DFT results

crystal  space group  system  functional  remark  result
Mo(111) with adsorbed MoOF3  -  -  r2SCAN+rVV10//rev-vdW-DF2  the same calculation in rev-vdW-DF2 missed its lab check on binding energies; some starts fell apart, so it may be short-lived  harmonic Gibbs free energy of adsorption at 10 Pa and 200 °C -4.71 eV; harmonic Gibbs free energy of adsorption at 10 Pa and 300 °C -4.40 eV; harmonic Gibbs free energy of adsorption at 10 Pa and 400 °C -4.09 eV
gaseous AlMe2(OSiMe3)  -  name: dimethyl(trimethylsiloxo)aluminium  PBE0-D3(BJ)//ωB97X-D3(BJ)  not checked against measurements; the ion is at best metastable  adiabatic electron affinity (AEA) 0.09 eV; negative-ion vertical detachment energy 0.97 eV
low-density amorphous InGaZnO4 (5.24 g/cm³)  -  Ga atom (bonded to 4 O; 3.86 Å from the defect) at interstitial H (charge -1; as a hydroxyl; nearest metals Ga at 2.4 Å, Zn at 2.5 Å, Zn at 2.5 Å, In at 2.6 Å and In at 3.1 Å)  LAK on r2SCAN geometries  such values missed their lab check; a learned potential made the glass; metals trap two of the electrons, and in HSE06 such forms are almost never as stable as charge +1; includes a lasting rearrangement of the glass  ⁷¹Ga C_Q 15.1 MHz
AlOF in amorphous form  -  reaction Al(C2H5)2* + F* + C2H6(g) → Al(C2H5)3* + HF(g) at a top Al atom (originally bonded to 4 F and 2 O), reconstructed surface, 1.39 nm² cell  RPBE//r2SCAN+rVV10  not checked against measurements; a state may be metastable; one site of one small amorphous model  ligand uptake energy (negative = exothermic) 3.19 eV
amorphous phase of In-Ga-Zn-O with 3:1:1 cation stoichiometry  -  Ga atom (neighbours O at 1.81, 1.82, 1.87 and 1.87 Å; nearest metal In at 3.00 Å), non-defective cell, melt-quench realization 3  LAK ΔSCF on r2SCAN geometries  not checked against measurements; a learned potential made the glass  E_B(Ga 2p) − ⟨E_B(Ga 2p, defect-free film)⟩ -0.09 eV
amorphous SiO2 with a surface OH density of 4.1 nm⁻²  -  band of the bend of OH bonded to Si (the highest in wavenumber of 3 such; one mode per cell) at the reacting site before the step O-H* + Si(nPr)(OMe)3 → O-Si(nPr)(OMe)2* + MeOH, 1.5 nm² per periodic cell  GGA-PBEsol  such values missed their lab check in r2SCAN+rVV10; one small patch, and a learned potential made the glass  harmonic frequency 1151 cm^-1
NiLaSi2  Cmcm  cell edges c, a, b in order of increasing length  r²SCAN  -  lattice parameter a 4.229 angstrom; lattice parameter b 16.625 angstrom; length of lattice vector c 4.096 angstrom
initially bare monoclinic HfO2(-111), then modified (O replaced by 2 Br: 3.1 per nm²)  -  recoil ejection of Br from the surface, outermost Br coordinated to 1 Hf of the surface, kicked straight out along the normal, lateral cell area 1.31 nm², 0 K  r²SCAN  not checked against measurements  energy to remove a neutral Br atom to infinity without relaxation 4.93 eV
Nb adatom on Al/Nb-terminated D022 Al3Nb(112)  -  without surface reconstruction  PBEsol + transition-state theory with r2SCAN vibrations  the same calculation in r2SCAN missed its lab check on pure metals' adatoms; its lowest form is Nb on Al's site plus Al adatom; a lower path may exist; uses lower magnetic states in which it wasn't relaxed  log10 D of the defect itself, not weighted by its concentration, in cm²/s at 300 °C across [11-1] -16.9; common logarithm of the surface mass-transport product δD (cm³/s) across [11-1] in stoichiometric material at 100 °C -60.3; common logarithm of the surface mass-transport product δD (cm³/s) across [11-1] in stoichiometric material at 300 °C -42.6; common logarithm of the surface mass-transport product δD (cm³/s) across [11-1] in stoichiometric material at 400 °C -37.7
reaction of adsorbed RhCl(PF3)2 with adsorbed H to give adsorbed Rh(PF3)2 and adsorbed HCl on Rh(111) pre-covered with 12.7 H atoms per nm²  -  slab cell with a surface area of 1.57 nm²  optB88-vdW//rev-vdW-DF2  the same calculation in rev-vdW-DF2 missed its lab check on clean surfaces' barriers; the clean surface's cell may differ in width; the clean surface's value is doubtful  ΔΔE_TS (covered − clean, each vs. gas phase) 0.22 eV
amorphous phase of In-Ga-Zn-O with 4:2:3 cation stoichiometry  -  Zn atom (bonded to 4 O; 3.40 Å from the defect) at an O vacancy (charge 0; the missing O was bonded to 3 In and 1 Zn; nearest metals Zn at 1.8 Å, In at 2.1 Å, In at 2.6 Å, In at 2.7 Å and Ga at 3.1 Å)  r²SCAN  such values missed their lab check; a learned potential made the glass  nuclear quadrupole coupling constant C_Q of ⁶⁷Zn 23.6 MHz; quadrupolar asymmetry 0.23
amorphous phase of In-Ga-Zn-O with 1:3:2 cation stoichiometry  -  O atom (bonded to 2 Ga and 1 Zn at 1.82 to 2.02 Å), non-defective cell, melt-quench realization 2  HSE06 on r2SCAN geometries  such values missed their lab check; a learned potential made the glass  C_Q (e²qQ/h) of ¹⁷O 4.89 MHz
bare, unpassivated (10-10) AlN  -  C atom (bonded to H, O and 2 C) of intact adsorbed iPrOH, coverage 1.08 × 10¹⁴ cm⁻²  HSE06 ΔSCF on r2SCAN+rVV10 geometries  its lab check passed, but had no case like this; at best metastable, as a reacted form is lower  binding energy E_b of the carbon 1s level with respect to the vacuum level of the surface without adsorbates (calibrated to one measured line) 292.41 eV
gas-phase reaction Ge(NEt2)4 + H2O → Ge(NEt2)3(OH) + HNEt2  -  -  ωB97M-V//PBE0-D3(BJ)  not checked against measurements  298 K reaction enthalpy -24.0 kJ mol⁻¹; Gibbs free energy of reaction at 298 K and 1 bar -41 kJ mol⁻¹; Gibbs free energy of reaction at 500 K and 1 bar -53 kJ mol⁻¹; Gibbs free energy of reaction at 700 K and 1 bar -65 kJ mol⁻¹
Si0.5Ge0.5(100)-(2×1), with one Cl on each dimer atom  -  1.23 nm² cell  HSE06//r2SCAN+rVV10  one random arrangement of the alloy  E_VBM − E_vac for the upper half of the slab -6.58 eV; local LUMO energy in the slab's upper half (vacuum level as zero) -4.89 eV
amorphous In-Ga-Zn oxide (In:Ga:Zn = 1:3:6)  -  Zn atom (bonded to 4 O at 1.83 to 2.10 Å), defect-free, quenched sample 4  HSE06 on r2SCAN geometries  such values missed their lab check; a learned potential made the glass  nuclear quadrupole coupling constant C_Q of ⁶⁷Zn -29.1 MHz
the gas-phase reaction TeMe(NHtBu) → TeMe + NHtBu  -  -  PBE0-D3(BJ)  not checked against measurements; spin-orbit coupling is treated only roughly  BDE_298 194.5 kJ mol⁻¹; reaction entropy ΔS_r (298 K, 1 bar) 172 J/(mol K)
Ni(PF3)2* dissociation into Ni(PF3)* and PF3* on the Ni/Si-terminated NiSi(111) surface  -  -  rev-vdW-DF2  -  Ni-P bond length in the transition state (breaking bond) 2.54 angstrom; imaginary frequency of the transition state (magnitude, rigid slab) 50 cm^-1; net atomic Bader charges summed over the adsorbate in the transition state -0.30 e; ZPE difference between transition state and initial state -0.03 eV
Ne–Ir pair (neutral atoms, isolated)  -  lowest state found, V(r)/(Z_1Z_2e²/4πε_0r)  scalar-relativistic r2SCAN  not checked against measurements  screening function χ at an internuclear separation of 0.6 Å 0.0335; screening function χ at an internuclear separation of 0.7 Å 0.0224; screening function χ at an internuclear separation of 0.8 Å 0.0154
α-Al2O3  R-3c  interstitial Ag, in the lowest form on its migration path  GGA-PBEsol  a rival form or path lies close; not checked against measurements  relaxation volume of the defect with charge +2, electron chemical potential at the VBM 21.5 Å3; relaxation volume of the defect with charge +2, electron chemical potential at the CBM 37.9 Å3
gas-phase reaction Nb(OMe)5 → NbH(OMe)4 + HCHO  -  -  CCSD(T)//PBE0-D3(BJ)  not checked against measurements; the saddle lies below the separated products  ΔH‡ (298 K), one step 192.3 kJ mol⁻¹
the gas-phase dissociative ionization e⁻ + HfOI → HfO⁺ + I + 2 e⁻  -  -  r2SCAN-D4//ωB97X-D3(BJ)  not checked against measurements  thermochemical onset at 0 K 10.88 eV
4H-SiC  P63mc  Cu on Si's site, 4H polytype, charge +1, spin 1, on the hexagonal site of Si, about C1 symmetry, nucleus: Cu with 4 C at 2.00 to 2.02 Å, part of the defect, 2.01 Å from the atom with the most spin  PBEsol on HSE06 geometries  transition-metal guests' couplings missed their lab check; much of the isotropic part may be the PAW potential's error; the orbital term is left out, and may be large  isotropic hyperfine coupling constant a_iso for ⁶³Cu -65.3 MHz
the gas-phase reaction Ti(NH2)(NMe2)3 → Ti(NH2)(NMe2)2 + NMe2  -  -  ωB97M-V//PBE0-D3(BJ)  not checked against measurements; unsure, as CCSD(T) disagrees  BDE_298 309.5 kJ mol⁻¹; Gibbs free energy of reaction at 298 K and 1 bar 253 kJ mol⁻¹; Gibbs free energy of reaction at 500 K and 1 bar 213 kJ mol⁻¹; Gibbs free energy of reaction at 700 K and 1 bar 175 kJ mol⁻¹
transition state for the gas-phase ligand-exchange reaction AlH(CH3)2 + SiH2I2 → AlH(CH3)I + SiH2ICH3  -  singlet reaction channel  ωB97X-D3(BJ)  -  imag. freq. (abs. value) 168 cm^-1; aluminum–silicon interatomic distance for the additional bond joining the reactants 2.82 angstrom; Al–Si Mayer BO (additional inter-reactant bond) 0.18; sum of Hirshfeld atomic charges Σq over the fragment from reactant 1 0.04 e
CoBr2 + Cl⁺ dissociation channel of the isolated, rearranged CoClBr2⁺ ion  -  -  ωB97M-V//ωB97X-D3(BJ)  not checked against measurements; unsure, as CCSD(T) disagrees; an electronic state is unsure  ΔE_diss(0 K) 5.05 eV
strontium-doped HfO2 in the polar Pca2_1 phase, Sr on 3.12% of cation sites with compensating V_O on 1.56% of O sites  -  stress-free, Hf31SrO63 SQS supercell, one configuration  r2SCAN+rVV10  -  crystal volume per cation-sublattice site 33.36 Å3; mean polar shift of the anions from ideal fluorite positions 0.282 angstrom
TiSi  Pnma  (011) surface, outer planes as cut: Ti2/Si2/Si2/Ti2 at depths of 0.0/0.8/1.4/2.2 Å, axes: 6.5 × 3.6 × 5.0 Å  RPBE//rev-vdW-DF2  not checked against measurements  work function Φ 3.4 eV
clean ruthenium (0001) surface  -  reaction HfCp(NMe2)3 → Hf(C5H5)(NMe2)2* + NMe2* (HfCp(NMe2)3 = (cyclopentadienyl)tris(dimethylamido)hafnium) at a full inhibitor layer of hexanethiol (bound by HexSH → C6H13S* + ½ H2; 5.7 per nm²), 1.57 nm² surface unit cell, gas-phase pressure of 10 Pa  transition-state theory on optB88-vdW//r2SCAN+rVV10  not checked against measurements; a structure isn't fully relaxed; a surface atom is drawn up, over an unknown barrier; from a constrained structure, not a true saddle; the inhibitors move aside, over an unknown barrier; with estimated vibrations  base-10 logarithm of the unimolecular rate constant from the adsorbed state in s⁻¹ at 250 °C -56.1
interstitial O near the interface of amorphous SiO2 on amorphous InGaZnO4  -  6.2 Å into the amorphous InGaZnO4 from interface 2, bonded to 1 In + 1 O + 1 Zn at charge +2, bonded to 2 Ga + 1 In + 1 Zn at charge -2  TASK  one site in one model; the glass itself may hold the carrier; includes a wider rearrangement of the stack; the defect moves or rebonds away from this site; not converged with the cell's size; its depth differs with its charge; the same calculation in HSE06 missed its lab check  (0/-2) charge transition level above the VBM of amorphous InGaZnO4 0.92 eV
bare TiN(100)  -  reaction Ru(EtCp)2 → C14H17Ru* + H* (by C-H scission, on the surface's metal atoms; Ru(EtCp)2 = bis(ethylcyclopentadienyl)ruthenium) at a full inhibitor layer of dichlorodimethylsilane (bound by SiMe2Cl2 → SiC2H6Cl* + Cl*; 1.7 per nm²), less one molecule per cell,, 1.78 nm² cell, gas at 10 Pa  transition-state theory on r2SCAN+rVV10  not checked against measurements; assumes that the H is carried off; from a constrained structure, not a true saddle; its electronic state is in doubt; other bonds change too; with estimated vibrations  log10 of the net rate per site in s⁻¹ at 150 °C, for this reaction in the absence of competing ones 2.0; log10 of the net rate per site in s⁻¹ at 250 °C, for this reaction in the absence of competing ones 2.4; log10 of the net rate per site in s⁻¹ at 350 °C, for this reaction in the absence of competing ones 1.9
gaseous tris(acetylacetonato)indium (In(acac)3)  -  O atom (bonded to C and In; one of 6 alike), isolated molecule  r2SCAN+rVV10  -  O–C bond length 1.27 angstrom; O–In bond length 2.14 angstrom